Computed values

[r²SCAN] WCuAl2 (space group Cmmm): V_zz(W) = -30.4 ×10²¹ V/m², asymmetry parameter of the electric field gradient at W = 0.01, V_zz(Cu) = -5.20 ×10²¹ V/m², asymmetry parameter of the electric field gradient at Cu = 0.04, unsigned quadrupole coupling constant (QCC) of Cu = 27.6 MHz, highest Cu NQR frequency = 13.8 MHz
[r2SCAN+rVV10] C10H16BrCuN4Se2 (space group C2/c): effective hole mass parallel to b = 2.2 mₑ
[r²SCAN] Ti3Ta2Ge3 (space group P63/mcm): spectral width of the hyperbolic regime = 0.00 eV, mean imaginary dielectric constant ε₂ due to interband transitions at wavelengths of 800 to 2500 nm = 37
[r2SCAN+U] Fr3WF8 (space group I-42m): N_v at 300 K = 1.1e+21 cm⁻³, VB1–VB2 splitting in the spin channel of the VBM = 2.32 eV, energy distance to the opposite-spin VBM = 2.40 eV
[r²SCAN] NiSbS (space group Pmn21): slope of ln(magnetic moment) vs. ln(volume) = 4.72, incompressibility K = 94.9 GPa
[r2SCAN shifted to the HSE06 gap] IrP3O9 (space group P-1): refractive index for 589 nm light polarised parallel to the b-axis = 1.63, index of refraction at 589 nm for light polarized 19° from the c-axis = 1.68, n(589 nm) at 15° from the a axis = 1.70
[r²SCAN] Hf2MnCoIr2Al2 (space group P-4m2): Mn spin moment magnitude (with SOC) = 3.68 Bohr magnetons, Co spin moment magnitude (with SOC) = 1.61 Bohr magnetons, net spin moment μ_S from a spin-orbit calculation = 2.11 μB per formula unit
[r²SCAN] Ag2MnCr2S6 (space group C2/m): electron density-of-states effective mass = 3.1 mₑ, conduction-band effective DOS at 300 K = 1.3e+20 cm⁻³, ΔE to next CB (same spin) = 0.16 eV, m_h* = 2.4 mₑ, m*_DOS,h = 2.8 mₑ, N_v at 300 K = 1.2e+20 cm⁻³